r²SCAN gives Y₃ZrO₆ (yttrium zirconium oxide) (space group R3, No. 146) (spin-unpolarized) a theoretical bandgap energy of 0.54 eV.